compound, space group, system, theory, remark, result
one Au atom on suspended single-layer 1H-MoTe2 with one O substituting for Te on the upper side, -, adsorbed from above, r²SCAN+rVV10, -, electrons lost by Au according to Bader charge analysis -0.20 e; local magnetic moment on the Au atom from Hirshfeld partitioning 0.43 μB; total magnetic moment 1 μB; shortest Au–Te interatomic distance 2.76 Å
surface reaction CNH2_ads → NH2_ads + C_ads at the Si-terminated (111) surface of CoSi2, -, -, optB88-vdW//rev-vdW-DF2, the same calculation in rev-vdW-DF2 missed its lab check, barrier height from the adsorbed reactant to the transition state 1.51 eV
titanium mononitride, Fm-3m, Mn at the Ti position, r2SCAN, not checked against measurements, "Mn impurity formation energy, referenced to bulk Mn and bulk Ti 2.85 eV"
unsupported (110) thin film of fluorite-structured CeO2 (Fm-3m) with 8 cation layers, -, "pristine surfaces, 2D lattice optimized, areas of the initial as-cut cell", LDA on r²SCAN+rVV10 geometries, not checked against measurements, "surface formation energy (mean of both faces) 1.27 J/m²; energy relative to the bulk cubic (fluorite, Fm-3m) phase 412.8 meV per cation; abs(E_vac(top face) − E_vac(bottom face)) 0.00 eV"
hydroxylated (-111) surface of monoclinic HfO2 with 2.3 terminal and 2.3 bridging OH groups per nm², -, "C atom (bonded to 2 H and 2 C; one of 2 alike) of intact adsorbed BuSH, adsorbate coverage of 0.76 per nm²", HSE06 ΔSCF on r²SCAN+rVV10 geometries, "its lab check passed, but had no case like this", binding energy Eb of the carbon 1s level with respect to the vacuum level of the surface without adsorbates (calibrated to one measured line) 289.93 eV
an adatom of In on free-standing monolayer 2H-MoS2, -, -, rev-vdW-DF2, depends on the cell's size; a carrier spreads over the cell; such values missed their lab check, trap level Et − Ev (+/0) 1.33 eV; trap depth Ec − Et (+/0) 0.40 eV; CTL (+1/0) w.r.t. vacuum -4.83 eV
slab of Si(111) whose top-layer atoms are each capped with one H, -, "etch step (*Si)3Si• + Br2(g) → (*Si)3SiBr + Br(g) (the dangling bond taking Br from Br2), cell area 1.15 nm²", RPBE//r²SCAN+rVV10, r2SCAN+rVV10 missed its lab check on barriers; a lower path may exist; no saddle was found; semilocal DFT tends to lower or remove radicals' barriers, overall activation barrier including desorption (largest uphill energy difference from any state to a later one) 0.23 eV
shorted ferroelectric capacitor of (001)-oriented ZrO2 (space group Pca2_1) with NiO2-terminated LaNiO3(001) electrodes, -, "8 cation planes thick, cubic perovskite LaNiO3 strained to fit the film, abrupt single-domain model, polarization counted from cubic fluorite", PBEsol with a finer k-mesh on r²SCAN+rVV10 geometries, "the same calculation in r2SCAN+rVV10 missed its lab check; the electrode is strained by up to 5.7%; an electrode reconstructed; carriers spilled into the film in r2SCAN+rVV10, so barriers and fields reflect a pinned band edge, not the interface; includes any change in the interface's bonding", change in electron barrier height on polarisation reversal (pointing away from the electrode minus towards it) 0.23 eV
the gas-phase reaction Sc(MeCp)3 → Sc(MeCp)2 + MeCp, -, -, a collision-limit estimate on ωB97M(2)//PBE0-D3(BJ) with Lindemann falloff, not checked against measurements, "log10(k_max / s⁻¹) at 300 °C in 100 Pa N2, with k_max an upper bound on the rate constant -7.8"
"4H-SiC(0001), with one OH on each top Si atom", -, "ordered monolayer of the silanetriol C12H28O3Si (O-H* + R-Si(OH)3 → O-Si(OH)2R* + H2O, R = dodecyl), 4.07 molecules per nm², 1 per cell", rev-vdW-DF2, this kind of calculation missed its lab check; on the hexagonally stacked one of this polytype's two terraces; such tilts were far too large; the silanes aren't cross-linked, cant angle of the chains from the surface normal 44 degrees
gas-phase reaction cyclo[C(CH2CH3)(SiCl3)CHCHCHCH] → EtCp + SiCl3, -, -, a collision-limit estimate on ωB97M-V//PBE0-D3(BJ) with Lindemann falloff, not checked against measurements, "log10(k_max / s⁻¹) at 300 °C in 100 Pa N2, with k_max an upper bound on the rate constant -7.3"
V_O at the 180° (100) domain wall in orthorhombic Pca2_1 Hf0.5Zr0.5O2, -, "tetragonal pattern maintained, in-register polar layers, cation planes alternating along the c axis, defect charge 0, position (0.25, 0.75, 0.25) in nonpolar parent coordinates, O site with CN = 3, DW area per defect 51 Å²", r²SCAN+rVV10, not checked against measurements; the wall slides freely from some places; the fixed cell favours places midway through a step, defect-to-DW binding energy (positive means attraction) 0.135 eV
"AlN (wurtzite), Sc content 25% of cation sites", -, "(0001) film, +1% biaxial strain, one Al36Sc12N48 SQS, lowest-barrier unconstrained switching path found, 48 f.u.", LDA, not checked against measurements, activation barrier for ferroelectric switching 69.2 meV per formula unit
C interstitial solute at the 70° (10 -6 -4 1)/(8 -6 -2 -9) asymmetric GB in hcp-Ru, -, "94 sites prescreened with a machine-learned potential, this one at rank 79 from the most stable, 0.99 solute atoms per square nanometre", PBEsol + Landauer transport, the same calculation in r2SCAN missed its lab check on pure metals' clean boundaries, solute contribution to the specific grain boundary resistance 0.047 fΩ m²; areal resistance 0.810 fΩ m²; mean reflection coefficient for electrons arriving from the (10 -6 -4 1) grain 53.1 %; mean reflection coefficient for electrons arriving from the (8 -6 -2 -9) grain 58.8 %; area-normalized Landauer conductance 0.6914 ×10¹⁵ S/m²
3-cation-layer brookite TiO2(001) slab in vacuum, -, "indices defined for lattice constants 9.2, 5.4, 5.1 Å, nothing adsorbed", r²SCAN+rVV10, the same calculation in HSE06 missed its lab check; it may have no barrier to the lower form; only metastable; the k-mesh can miss a band edge, average bulk-referenced IP of the two surfaces 7.45 eV
Sn on the Al site at the 180° domain boundary on the (11-20) plane in wurtzite AlN, -, "armchair IDB, q = +1, 107 Å² of boundary per defect", r²SCAN on r²SCAN+rVV10 geometries, "not checked against measurements; uncorrected for its images' field, which can attract the wall", defect-to-DW binding energy (positive means attraction) 0.000 eV; abs(ΔE) between the two domains 0.000 eV
amorphous In-Ga-Zn oxide (In:Ga:Zn = 2:1:1), -, "O atom (bonded to 3 In and 1 Zn at 2.10 to 2.15 Å), defect-free, quenched sample 7", r²SCAN with semicore states, "such values missed their lab check; a learned potential made the glass; the sign means little, as η is near 1", ¹⁷O quadrupole coupling constant (C_Q) 2.60 MHz
the gas-phase reaction Al(OiPr)3 → Al(OH)(OiPr)2 + propene, -, -, ωB97M-V//PBE0-D3(BJ), not checked against measurements, reaction enthalpy at 298 K 58.9 kJ/mol; Gibbs free energy of reaction at 298 K and 1 bar 1 kJ/mol; Gibbs free energy of reaction at 500 K and 1 bar -41 kJ/mol; Gibbs free energy of reaction at 700 K and 1 bar -83 kJ/mol
amorphous InGaZnO4 of low density (4.75 g/cm³), -, "In atom (bonded to 5 O at 2.09 to 2.19 Å), defect-free, quenched sample 4", r2SCAN, "such values missed their lab check, which had only other elements; a learned potential made the glass; the sign means little, as η is near 1", C_Q(¹¹⁵In) 228 MHz; ηQ 0.94
"antipolar orthorhombic (Pbca) HfO2 with Y on 3.12% of the cation sites, Gd on 3.12% of the cation sites and compensating vacancies on 1.56% of the O sites", -, "stress-free, one quasi-random Hf30YGdO63 cell", HSE06 on r²SCAN+rVV10 geometries, not checked against measurements; 4f levels left out, "highest occupied electronic level measured from that of the polar Pca2_1 structure, with energies lined up at the anions -0.09 eV; lowest unoccupied level relative to that of the polar Pca21 phase, aligned at the anions 0.04 eV"
"Cl-covered Pt(110) at a coverage of 2.3 Cl atoms/nm², starting from the clean surface", -, 0.87 nm² supercell, r²SCAN+rVV10, its electronic state is in doubt; r2SCAN+rVV10's magnetism here may be an artefact, total number of ruptured back bonds in the cell 0.0
α-cristobalite SiO2(101) with 4.9 single silanols per nm², -, "band of the Si-O stretch of OH bonded to Hf and Si (mixed with the motion of the slab's own bonds; one mode per cell) at the reacting site after the step Hf-O-H* + SiCl4 → Hf-O-SiCl3* + HCl (earlier: HfCl4 binds at O-H and loses Cl as HCl, then H2O replaces the grafted group's Cl with OH, releasing HCl (three times)), 1.6 nm² cell", r²SCAN+rVV10, the product may have lower forms, average bond length for the stretching mode 1.672 Å; Cartesian IFC between the bonded atoms in the bond direction 19.5 eV/Å²; band composition (share of the assigned motion) 65 %
amorphous InGaZnO_x (In/Ga/Zn molar ratio 4/1/1), -, "O atom (neighbours Ga at 1.85 Å (which has 4 O), Zn at 1.97 Å (4 O), Zn at 2.05 Å (4 O), Zn at 2.24 Å (4 O); H at 1.86 Å; 1.87 Å from the defect) at interstitial H (charge 0; as H on metal; nearest metals Zn at 1.8 Å, Zn at 2.3 Å, Zn at 2.3 Å, Ga at 2.3 Å and Ga at 2.5 Å)", r2SCAN, a learned potential made the glass; the structure isn't a minimum in HSE06; this form is never the stable one in HSE06, spin-up minus spin-down s-electron count in the atomic PAW sphere 0.009 electrons; p-electron spin moment of the atom within its PAW sphere 0.164 electrons
vanadium disilicide, P6222, "suspended 0.48 nm diameter [0001]-oriented nanowire, wire stoichiometry V3Si6, 9 atoms in the 1D unit cell", r2SCAN, "partly reconstructed from the ideal cut; magnetic here, unlike the bulk, perhaps spuriously; functionals differ widely on its moments; a lower magnetic state may have been missed", N(EF) 0.388 states/(eV atom)